Within DD-PBE0 on HSE06 geometries, an indium–tantalum defect pair (In$_{Hf}$–Ta$_{Hf}$) in monoclinic hafnium oxide (P2$_1$/c, #14) (charge -1, spin 1/2, about C1 symmetry, nucleus: Ta with 7 O at 2.01 to 2.23 Å, part of the defect and with the most spin) is found to have a spin-up minus spin-down electron count in the atom's Voronoi cell of 0.676 electrons.

A germanium–copper defect pair (Ge$_{Si}$–Cu$_{i}$) in silicon (charge 0, spin 1/2, about C2v symmetry, nucleus: Si with 4 Si at 2.36 to 2.39 Å and 1 Cu at 2.71 Å, 2.71 Å from the atom with the most spin) was studied in DD-PBE0 on HSE06 geometries (remark: probably depends on the cell's size), where its spin-up minus spin-down electron count in the atom's Voronoi cell equals 0.012 electrons.

Within HSE06, a titanium–vacancy defect pair (Ti$_{Zr}$–Vac$_{O}$) in monoclinic zirconia (P2$_1$/c, #14) (charge -1, spin 1/2, on the O site with 3 Zr at a mean 2.09 Å, about C1 symmetry, nucleus: Ti with 6 O at 2.04 to 2.40 Å, part of the defect and with the most spin) is found to have a spin-up minus spin-down electron count in the atom's Voronoi cell of 1.089 electrons, a spin-up minus spin-down s occupation in the atom's PAW sphere of 0.012 electrons, a p contribution to the site's PAW-sphere spin magnetisation of 0.011 electrons and a d-projected spin magnetization within the atom's PAW sphere of 0.978 electrons.

An indium–antimony defect pair (In$_{Sn}$–Sb$_{Sn}$) in rutile tin dioxide (charge +1, spin 1/2, about Cs symmetry, nucleus: Sn with 6 O at 2.05 to 2.08 Å, 4.77 Å from the atom with the most spin, mean of 2 alike) was studied in r2SCAN on HSE06 geometries, where its spin-up minus spin-down electron count in the atom's Voronoi cell equals -0.001 electrons.

Interstitial Rh in 4H-SiC (P63mc) (4H polytype, charge 0, spin 1/2, about C1 symmetry, nucleus: Si with 4 C at 1.85 to 2.03 Å and 1 Rh at 2.26 Å, 1.97 Å from the atom with the most spin) was studied in r2SCAN on HSE06 geometries, where its spin-up minus spin-down electron count in the atom's Voronoi cell equals 0.002 electrons.

Al on Hf's site next to Ta on Hf's site in HfZrO4 (Pc) (polar orthorhombic phase, Hf and Zr in alternate (001) planes, charge +1, spin 1/2, about C1 symmetry, nucleus: Ta with 7 O at 1.92 to 2.28 Å, part of the defect, 4.18 Å from the atom with the most spin) was studied in DD-PBE0 on HSE06 geometries, where its spin-up minus spin-down electron count in the atom's Voronoi cell equals 0.000 electrons.

Within PBEsol on HSE06 geometries, silver at the gallium position in gallium arsenide (charge -1, spin 1/2, about C1 symmetry, nucleus: As with 3 Ga at 2.42 to 2.44 Å and 1 Ag at 2.55 Å, with the most spin) (remark: sensitive to the k-mesh) is found to have a spin-up minus spin-down electron count in the atom's Voronoi cell of 0.195 electrons.